When Se substituting for Br (site 2 of 2) in Li3Cl2Br (P3m1) (1 in 8) is calculated with GGA-PBE, the substitution energy is 2.85 eV.
When Ge substituting for Al (site 1 of 2) in ScAlN2 (Cm) (1 in 9) is calculated with PET-OMat-S (machine-learned potential), the substitution energy is 2.56 eV.
When a carbon atom occupying a phosphorus lattice site (CP) in tetragonal BaMn2P2 (I4/mmm) (1 in 10) is calculated with revPBE (remark: doubtful: it includes the strain energy of another functional's geometry), the substitution energy is 1.89 eV.
When Se substituting for Sb (site 4 of 6) in InGaAlSb3 (Pmm2) (1 in 12) is calculated with MACE-MPA-0 (machine-learned potential), the substitution energy is -0.45 eV.